DFT results

CrCmOS<sub>2</sub> (space group C2/m, monoclinic) | r²SCAN | occupation n_3d per Cr atom 4.4 | Cr 3d-band center vs. VBM (occupied states) -2.49 eV | number of electrons in occupied 6d states per curium atom 1.3 | center of gravity of occupied Cm 6d states relative to the valence band edge E<sub>v</sub> -3.90 eV | number of electrons in occupied 5f states per curium atom 7.1 | center of gravity of occupied Cm 5f states relative to the valence band edge E<sub>v</sub> -2.52 eV
Ba<sub>2</sub>Pd<sub>4</sub>GaSb<sub>3</sub> (space group P-4m2, tetragonal) | r²SCAN | interband contribution to ε<sub>2</sub> at 3 eV 6.7 | interband contribution to ε<sub>2</sub> at 5 eV 6.4
WPd<sub>9</sub>Zn<sub>2</sub> (space group P4/mmm, tetragonal) | r²SCAN | real permittivity ε′ at 633 nm -12 | imaginary permittivity ε″ at 633 nm 32
Th<sub>2</sub>N<sub>2</sub>S (space group P-3m1, trigonal) | r²SCAN shifted to the HSE06 gap | computed absorption onset relative to the band gap 1.07 eV | threshold energy for direct absorption of 10 per micrometer 3.92 eV | α at 589 nm (direct transitions only) 0.00 per μm | limiting efficiency of a 0.5-micrometre-thick solar cell based on the direct absorption spectrum 2.4 %